Computed values

Calculations on the band of the torsion of OH bonded to Si (the 3rd highest in wavenumber of 3 such; one mode per cell) at the reacting site after the step Si-O-H* + HfCl4 → Si-O-HfCl3* + HCl (earlier: SiCl4 binds at O-H and loses Cl as HCl, then H2O replaces the grafted group's Cl with OH, releasing HCl (three times)) on α-cristobalite SiO₂(101) surface with 4.9 single silanol groups per nm² (A_cell = 1.6 nm²) with DFT (PBEsol) (remark: such values missed their lab check in r2SCAN+rVV10; the product may have lower forms; less sure, as it couples to atoms that were held) yield a harmonic wavenumber of 548 cm-1.